Compound; Case; Theory; Remark; Result
Y_Ti substitutional defect in amorphous TiSi; mean over sites; PBEsol on r²SCAN geometries; "not checked against measurements; a learned potential made the glass; sites were chosen for an easy hop of the host's atom"; dopant–vacancy pair binding energy, adjacent Ti vacancy, positive if attractive 0.51 eV
Nb on Ti's site in amorphous Ti35Al15N50; mean over sites; RPBE on r²SCAN geometries; "not checked against measurements; a learned potential made the glass; sites were chosen for an easy hop of the host's atom"; "dopant–vacancy pair binding energy, adjacent Ti vacancy, positive if attractive 0.09 eV; migration barrier into a neighboring Ti vacancy 0.62 eV; ΔQ relative to Ti self-diffusion (ΔE_m − E_b, vacancy mechanism, E_b > 0 for attraction) 0.07 eV"
Ti-site V in amorphous TiB2; mean over sites; RPBE on r²SCAN geometries; "not checked against measurements; a learned potential made the glass; sites were chosen for an easy hop of the host's atom"; "dopant–vacancy pair binding energy, adjacent Ti vacancy, positive if attractive -0.07 eV; migration barrier into a neighboring Ti vacancy 1.95 eV; ΔQ relative to Ti self-diffusion (ΔE_m − E_b, vacancy mechanism, E_b > 0 for attraction) 0.34 eV"
Mg on Ti's site in amorphous Ti38B25N37; mean over sites; PBEsol on r²SCAN geometries; "not checked against measurements; a learned potential made the glass; some hops don't start from their lowest state; sites were chosen for an easy hop of the host's atom"; "dopant–vacancy pair binding energy, adjacent Ti vacancy, positive if attractive 0.19 eV; migration barrier into a neighboring Ti vacancy 0.31 eV; ΔQ relative to Ti self-diffusion (ΔE_m − E_b, vacancy mechanism, E_b > 0 for attraction) -1.37 eV"
Ga on Ti's site in amorphous TiSi; mean over sites; RPBE on r²SCAN geometries; "not checked against measurements; a learned potential made the glass; some hops differ from the host atom's; only 2 sites gave a value; sites were chosen for an easy hop of the host's atom"; dopant–vacancy pair binding energy, adjacent Ti vacancy, positive if attractive -0.31 eV
Y_Ti substitutional defect in amorphous Ti42Si8N50; mean over sites; DFT-r2SCAN; "not checked against measurements; a learned potential made the glass; some hops differ from the host atom's; sites were chosen for an easy hop of the host's atom"; dopant–vacancy pair binding energy, adjacent Ti vacancy, positive if attractive 0.26 eV